{"formula": "ordered K0.5NaLi0.5O", "sg": "I4mm", "xc": "MACE-MPA-0 (machine-learned potential)", "volume per atom [Å³ per atom]": 17.3}
{"formula": "ZrO2 (zirconium dioxide)", "sg": "Pca2_1", "case": "biaxial ε_∥ = -0.5%, (001) plane", "xc": "r²SCAN", "remark": "doubtful", "average electron effective mass [m_0]": 1.30}
{"formula": "TaSiC2", "sg": "P63mc", "case": "at 3 GPa", "xc": "GGA-PBE", "ΔV/V_0 [%]": -1.461}
{"formula": "SnCa2TeO6", "sg": "C2/m", "xc": "HSE06@PBE", "calculated energy band gap [eV]": 2.20}